Simulation summary

| Formula | Symmetry | Case | Functional | Remark | Result |
|---|---|---|---|---|---|
| perovskite cell of 8 SrZrO₃ units with 4 of its strontium atoms replaced by barium | - | one quasi-random cell, stress-free, space group Pmm2 | HSE06 on r²SCAN+rVV10 geometries | not checked against measurements | theoretical band gap 5.02 eV |
| Ru(0001) surface covered by disordered RuO₂ with 3.8 OH/nm² (Ru native-oxide model) | - | reaction Ru(tmm)(CO)3 → Ru(tmm)(CO)2* + CO (Ru(tmm)(CO)3 = tricarbonyl(trimethylenemethane)ruthenium) at a full inhibitor layer of aniline (bound by aniline + OH* → C6H6N* + H2O; 3.8 per nm²), less one molecule per cell,, 10 Pa gas pressure, 1.57 nm² cell | transition-state theory on optB88-vdW//r²SCAN+rVV10 | not checked against measurements; from a constrained structure, not a true saddle; its electronic state is in doubt; one patch of a glass that a learned potential made; the true top may be higher; with estimated vibrations | log10 of the net rate per site in s⁻¹, ignoring competing reactions (150 °C) -7.9; log10 of the net rate per site in s⁻¹, ignoring competing reactions (250 °C) -6.6; log10 of the net rate per site in s⁻¹, ignoring competing reactions (350 °C) -5.7 |
| F₂ on an a-HfO₂ surface with an OH density of 6.7 nm⁻² | - | coverage 0.84 per nm², reacted: split into 2 × F (on Hf), 1 F-F bond opened | ωB97M-V//r²SCAN+rVV10 | not checked against measurements; one small patch, and a learned potential made the glass | reactive adsorption energy from the gas (negative if exothermic) -3.90 eV |
| cubic Si | #227 | Si knock-on, 4-fold coordinated by Si, 144 atoms in the cell, 0 K, knock-on direction ≈3° from [111] and 3° from an outward bond vector, Si atom 2.4 Å ahead and 0.1 Å off that line | r²SCAN molecular dynamics | - | greatest kinetic energy of any other atom (after a recoil of 6.91 eV) 4.3 eV; greatest kinetic energy of any other atom (after a recoil of 8.29 eV) 5.3 eV; greatest kinetic energy of any other atom (after a recoil of 9.95 eV) 6.6 eV; greatest kinetic energy of any other atom (after a recoil of 11.9 eV) 8.2 eV; greatest kinetic energy of any other atom (after a recoil of 13.1 eV) 9.2 eV; greatest kinetic energy of any other atom (after a recoil of 14.3 eV) 10.2 eV |